DFT results

Task: estimate the r²SCAN result for a (100)-oriented orthorhombic SrTi2O5 surface [Pnma].
Answer: ionization energy 5.57 eV

Task: estimate the PBEsol result for TaMn [Pm-3m].
Answer: energy of formation -0.24 eV/atom

Q: What does r2SCANh give for triclinic NaAg15Ga16Te8S24 [P1]?
A: The volume is 23.6 Å³/atom.

Q: What does r²SCAN give for the (121) surface of ZnBeGe2N4 [I-4] (remark: may be polar)?
A: The surface energy is 2.36 J/m2.

Task: estimate the r²SCAN result for trigonal Fe3Co6NiGa2 [P-3m1].
Answer: theoretical band gap 0.00 eV

Task: estimate the BEEF-vdW result for tetragonal Ca2PdIn8 [P4/mmm].
Answer: density 6.36 g/cm³, energy above competing phases 0 meV/atom and states at Fermi level 0.45 per eV per atom

Task: estimate the r²SCAN result for cubic ordered In0.25Al0.75P [P-43m].
Answer: net moment 0.00 μB/atom

Task: estimate the r²SCAN result for monoclinic Cu2ZnGeTe2S2 [C2].
Answer: shear modulus 31 GPa and Young's modulus 80 GPa